Simulation summary

Calculations on tetragonal FeCoPtNi (I$\bar{4}$m2) with DFT-PBEsol yield a mean density of states in a window of roughly ±0.4 eV centred on E$_{F}$ of 0.978 states/eV per atom, a degree of spin polarisation around E$_{F}$ of -41.72 % and a maximum site-projected spin moment of 2.833 μ_B.
With DFT-PBEsol, we obtain for Ti6CO2 (Pnnm) a mean density of states in a window of roughly ±0.4 eV centred on E$_{F}$ of 0.750 states/eV per atom.
With HISS, we obtain for a cadmium atom occupying an indium lattice site (Cd$_{In}$) in tetragonal ordered ZrIn$_{0.5}$Al$_{0.5}$ (I$\bar{4}$m2) (dopant: Cd, 20%) a mean density of states in a window of roughly ±0.4 eV centred on E$_{F}$ of 0.435 states/eV per atom.
With SCAN+rVV10, we obtain for Pt9Pd2Au (P4/mmm) a mean density of states in a window of roughly ±0.4 eV centred on E$_{F}$ of 1.387 states/eV per atom.
Calculations on InGaAl4P2As4 (C2/m) with MS0 yield a mean density of states in a window of roughly ±0.4 eV centred on E$_{F}$ of 0.344 states/eV per atom.
With hybrid DFT (HSE06), we obtain for As substituting for P in Cr4GeC2P (P-6m2) (1 in 4) a mean density of states in a window of roughly ±0.4 eV centred on E$_{F}$ of 0.253 states/eV per atom, a degree of spin polarisation around E$_{F}$ of 1.41 %, a net spin magnetization integrated over the cell of 41.22 μ_B and a maximum site-projected spin moment of 2.680 μ_B.
Calculations on an aluminum atom occupying a germanium lattice site (Al$_{Ge}$) (site 2 of 3) in monoclinic LaPtGe$_{3}$ (P2/m) (dopant: Al, 16.7%) with HISS yield a mean density of states in a window of roughly ±0.4 eV centred on E$_{F}$ of 0.279 states/eV per atom.
Calculations on a lead atom occupying a tin lattice site (Pb$_{Sn}$) in Cu3Au-type Pt$_{3}$Sn (on 1 of 8 sublattice sites) with DFT (r2SCAN) yield a mean density of states in a window of roughly ±0.4 eV centred on E$_{F}$ of 0.321 states/eV per atom.
With DFT (r2SCAN), we obtain for a neutral missing gallium atom (v$_{Ga}$) (site 3 of 3) in tetragonal HfRh$_{4}$Ga$_{3}$ (P4/mmm) (32-atom supercell) a mean density of states in a window of roughly ±0.4 eV centred on E$_{F}$ of 0.279 states/eV per atom.
Calculations on a niobium atom occupying an aluminum lattice site (Nb$_{Al}$) in cubic MoAl$_{12}$ (Im$\bar{3}$) (on 1 of 48 sublattice sites) with r2SCAN+SOC yield a mean density of states in a window of roughly ±0.4 eV centred on E$_{F}$ of 0.341 states/eV per atom.
Calculations on a neutral interstitial carbon atom (C$_{i}$) in cubic BaCaMgZn (F$\bar{4}$3m) (32-atom supercell) with MGGAC yield a mean density of states in a window of roughly ±0.4 eV centred on E$_{F}$ of 0.757 states/eV per atom.
With DFT (LDA), we obtain for Zr substituting for Nb (site 2 of 2) in Ta2Nb3CN4 (P-6m2) (1 in 12) a mean density of states in a window of roughly ±0.4 eV centred on E$_{F}$ of 0.369 states/eV per atom.
Calculations on trigonal FeCo$_{2}$F$_{6}$ (P$\bar{3}$1m) with OFR2 (remark: doubtful: the cells may differ in a second way, such as a distortion that only some of them made, so their differences needn't come from the stated change) yield a mean density of states in a window of roughly ±0.4 eV centred on E$_{F}$ of 0.597 states/eV per atom and a degree of spin polarisation around E$_{F}$ of 5.62 %.
Calculations on hexagonal TaSnSe$_{2}$ (P$\bar{6}$m2) with hybrid DFT (HSE06) yield a mean density of states in a window of roughly ±0.4 eV centred on E$_{F}$ of 0.330 states/eV per atom.
Calculations on a neutral missing lanthanum atom (v$_{La}$) (15-fold site) in orthorhombic La$_{3}$Pd (Cmcm) (24-atom supercell) with OFR2 yield a mean density of states in a window of roughly ±0.4 eV centred on E$_{F}$ of 1.387 states/eV per atom.
Calculations on orthorhombic Ir$_{2}$AuZn$_{4}$ (Cmmm) with hybrid DFT (HSE06) yield a mean density of states in a window of roughly ±0.4 eV centred on E$_{F}$ of 0.224 states/eV per atom.
With hybrid DFT (HSE06), we obtain for tetragonal BaSrGa$_{2}$Al$_{2}$ (P4mm) a mean density of states in a window of roughly ±0.4 eV centred on E$_{F}$ of 0.228 states/eV per atom.
With hybrid DFT (HSE06), we obtain for NbV2 (P63/mmc) a mean density of states in a window of roughly ±0.4 eV centred on E$_{F}$ of 0.742 states/eV per atom.
Calculations on a tin atom occupying a germanium lattice site (Sn$_{Ge}$) in monoclinic ScGe (C2/c) (on 1 of 14 sublattice sites) with SOGGA yield a mean density of states in a window of roughly ±0.4 eV centred on E$_{F}$ of 0.521 states/eV per atom.
With DFT (LDA), we obtain for trigonal Ag$_{8}$CuIn$_{3}$ (P3m1) a mean density of states in a window of roughly ±0.4 eV centred on E$_{F}$ of 0.294 states/eV per atom.
With rev-vdW-DF2, we obtain for orthorhombic Nb$_{13}$W$_{3}$ (Amm2) a mean density of states in a window of roughly ±0.4 eV centred on E$_{F}$ of 1.179 states/eV per atom.
Calculations on a neutral ruthenium-on-scandium antisite (Ru$_{Sc}$) (next to 4 Ir and 4 Ru) in tetragonal Sc$_{3}$Ru$_{2}$Ir (P4/mmm) (24-atom supercell) with DFT-PBEsol yield a mean density of states in a window of roughly ±0.4 eV centred on E$_{F}$ of 0.633 states/eV per atom.
Calculations on YCu3Al2 (P6/mmm) with r2SCAN+SOC yield a mean density of states in a window of roughly ±0.4 eV centred on E$_{F}$ of 0.404 states/eV per atom.
Calculations on Pt substituting for Pd (site 4 of 4) in Sc2Pd9Te (P4/mmm) (11.1% Pt) with hybrid DFT (HSE06) yield a mean density of states in a window of roughly ±0.4 eV centred on E$_{F}$ of 0.369 states/eV per atom.